compound	space group	case	method	remark	result
TaMo4(010) slab	Fmmm	film thickness 4.5 Å	PW91	-	density of states within about 0.2 eV of the Fermi level 1.059 states/eV per atom
NbVO5(010) slab	Cm	film thickness 9.3 Å	PBEsol	-	calculated smallest direct gap 1.789 eV
copper thiochromite (CuCr2S4)	I4_1/amd	V_Cu^0 center, calculated in a cell of 28 atoms	PBEsol	-	mean outward shift of the defect site's first shell of neighbours -0.078 Å; largest shift of a host atom 0.112 Å
La2Zr2O7	Fd-3m	Hf substituting for Zr, 1 in 8	HSE06@PBE	-	calculated widest gap near the Fermi level 5.743 eV; calculated gap between filled and empty levels 5.743 eV
NaAu2	Fd-3m	Ag substituting for Au, 1 in 16	MACE-MPA-0 (machine-learned potential)	-	substitution energy 0.3 eV
B1 silicon carbide(001) slab	-	film thickness 4.1 Å	PBE	-	density of states within about 0.2 eV of the Fermi level 0.526 states/eV per atom
In2Ga2SSe3	P3m1	P_S center, 1 in every 4 substituted	PBE+D3(BJ)	doubtful	net spin moment of the cell 0.217 μB; largest spin moment on one atom 0.028 μB
RuIrO4(100) slab	P-42_1m	film thickness 6.7 Å	r²SCAN	-	surface energy 2.1 J/m²
Ti4N4SO	Cm	-	PBEsol	doubtful: the cell and its end members may not have kept one structure	energy of mixing from Ti2N2O and Ti2N2S in the Cmc21 structure 3.342 meV/atom
MoW2Se3Te3	-	two-dimensional crystal	Stillinger-Weber (force field)	-	highest zone-centre vibration of the computed cell 361.1 cm⁻¹
CeCo2Si2	I4/mmm	Ba substituting for Ce, 1 in 5	r²SCAN	doubtful: the average over energy may be far from the value at the Fermi level itself, and can even change the other way	density of states within about 0.4 eV of the Fermi level 1.072 states/eV per atom
ThCr2Si2-type BaRh2As2	-	Si_As center, 1 in every 10 substituted	r²SCAN	-	lattice constant a 4.056 Å; lattice constant c 12.99 Å; mean distance from the doped site to its 4 nearest neighbours 2.353 Å; change in volume per atom -0.195 %